DFT results

AM05 run on Cd3O2S [Cc] (remark: doubtful: it includes the strain energy of another functional's geometry) finished: E_form = -0.84 eV/atom
N12 run on SrNiGe2 [Cmcm] (remark: doubtful: it includes the strain energy of another functional's geometry) finished: E_form = -0.51 eV/atom